DFT results

LDA predicts that a (0001)-oriented Ni3Sn-type Pt₃U surface (9.9 Å thin film) has a net magnetic moment of 0.33 μB per atom.
v2-sregTM gives CoAl5 (space group P-3m1) a net magnetic moment of 0.11 μB per atom.
r2SCAN predicts that a (0 1 0)-oriented Ni₂TiNa₂S₄ surface (space group C2/m) (5.2 Å thin film) has a net magnetic moment of 0.30 μB per atom.
optB88-vdW predicts that Cu₄Co₃ (space group R3) has a net magnetic moment of 0.63 μB per atom.
r2SCAN gives VZnLa₂O₆ (space group R3̄) a net magnetic moment of 0.10 μB per atom.
HSE06 predicts that a (112̄0)-oriented Ga₂MnMo₃C₂ surface (space group P3m1) (7.5 Å thin film) has a net magnetic moment of 0.44 μB per atom.
r2SCAN predicts that GaFe₄W₃ (space group Pmmm) has a net magnetic moment of 1.00 μB per atom.
HSE06 predicts that a (001)-cut slab of CmAs (t ≈ 12 Å, Y replacing the outermost Cm atoms) has a net magnetic moment of 1.75 μB per atom.
r2SCAN gives NpS₂ (space group P4/nmm) a net magnetic moment of 1.26 μB per atom.
PBEsol predicts that the (001) surface of CoCr2Se4 (space group C2/m) (10.9 Å film) (remark: doubtful: the cells may differ in a second way, such as a distortion that only some of them made, so their differences needn't come from the stated change) has a net magnetic moment of 0.54 μB per atom.
r2SCAN+D3(BJ) gives the (110) surface of BaVS3 (space group C2221) (22.9 Å film) a net magnetic moment of 0.20 μB per atom.
MGGAC predicts that a (1 1 1)-oriented UCs₂Br₆ surface (space group Fm3̄m) (6.4 Å thin film) has a net magnetic moment of 0.22 μB per atom.
PBEsol+SOC predicts that a (1 1 0)-oriented L21 InAg₂Dy surface (4.9 Å thin film) has a net magnetic moment of 1.13 μB per atom.
N12 predicts that a (0 1 0)-oriented Pt₅Co surface (space group Cmmm) (5.8 Å thin film) has a net magnetic moment of 0.58 μB per atom.
r2SCAN gives KAgReBr6 (space group P312) a net magnetic moment of 0.33 μB per atom.
LDA predicts that a (1 1 0)-oriented TmMg surface (space group Pm3̄m) (5.4 Å thin film) has a net magnetic moment of 0.57 μB per atom.